Calculated properties

According to LAK, Ti$_{2}$Se (space group P6$_{3}$/mmc, hexagonal) (-3.6% biaxial strain in the (0001) plane, other dimensions held) has a theoretical VBM–CBM gap of 0.00 eV.

According to HSE06+D3(BJ), Lu$_{2}$PbBr$_{2}$ (space group R$\bar{3}$m, rhombohedral) has a theoretical VBM–CBM gap of 0.24 eV.

At the HSE06 level, Sr$_{2}$RuAuSi$_{2}$ (space group P$\bar{4}$m2, tetragonal) shows a theoretical VBM–CBM gap of 0.00 eV.

According to HSE06, Ba2Tl2O5 (space group Ima2) (+2.4% biaxial strain in the (001) plane, other dimensions held) has a theoretical VBM–CBM gap of 0.00 eV.

According to SG4, BeZnSe$_{2}$ (space group R$\bar{3}$m, rhombohedral) has a theoretical VBM–CBM gap of 0.00 eV.

At the HSE06 level, MgScCu$_{2}$ (space group P4/mmm, tetragonal) shows a theoretical VBM–CBM gap of 0.00 eV.

According to PBEsol, Hf$_{3}$TiRh$_{4}$P$_{4}$ (space group P$\bar{4}$3m, cubic) has a theoretical VBM–CBM gap of 1.13 eV.

At the HSE06 level, Pt$_{2}$SSe$_{2}$Te (space group P3m1, trigonal) shows a theoretical VBM–CBM gap of 0.00 eV.